Simulation summary

With HSE06, we obtain for rhombohedral Nb₃V₃Pt₂ (R32) a theoretical bandgap of 0.00 eV. Calculations on the (001) triclinic LaNiCu₂ surface (P1̄) (slab thickness = 6.0 Å) with HSE06 yield a theoretical bandgap of 0.00 eV. With HSE12s+SOC, we obtain for the (110) tetragonal WMoGe₂Si₂ surface (P4/mmm) (slab thickness = 9.2 Å) a theoretical bandgap of 0.00 eV. Calculations on Nb2O5 (C2/m) with WC yield a theoretical bandgap of 2.68 eV. In the lab, Nb2O5 (phase not stated) shows a band gap of 3.4 eV (n-type). With r2SCAN, we obtain for the (100) tetragonal Ir₂CoZn surface (I4̄m2) (slab thickness = 7.4 Å) a theoretical bandgap of 0.00 eV. With HSEsol, we obtain for a (001) surface slab of Ir₂RhAl₈ (slab thickness of about 11 Å, indexed in the ordered cell, Al atoms nearest the surface replaced with Ti) a theoretical bandgap of 0.00 eV. Calculations on the (001) orthorhombic Ta₅Ru₆Ni surface (Immm) (slab thickness = 19.1 Å) with HSE06 yield a theoretical bandgap of 0.00 eV. Calculations on the (010) surface of CoAu5In4 (Cm) (4.4 Å film) with HSE06 yield a theoretical bandgap of 0.00 eV.